At the PBE+D4 level, a Se dopant on a S site in a sheet of SiS2 (site fraction 1/24) (remark: doubtful: it includes the strain energy of another functional's geometry) shows a substitution energy of 0.64 eV.
According to DFT (r2SCAN), Sc2YInO6 (space group R3) has a mean electron mass of 0.57 electron masses.